According to r²SCAN, Pd2Co2Sr3BaN2 (Fmmm) has an average distance from Ba to its 2 nearest neighbors of 2.828 Å.
According to r²SCAN, ordered Ba2.5Ca1.5Cd (P1) has an average distance from Ba to its 2 nearest neighbors of 3.575 Å.